DFT results

With r2SCAN, we obtain for Ba4RhAsCl2 (space group P2/m, #10) a mean separation ⟨d⟩ between chlorine and its 6 closest neighbors of 3.406 Å.

Calculations on FrKBrCl (space group P2/m, #10) with r2SCAN yield a mean separation ⟨d⟩ between chlorine and its 6 closest neighbors of 3.450 Å and a mean separation ⟨d⟩ between bromine and its 6 closest neighbors of 3.452 Å.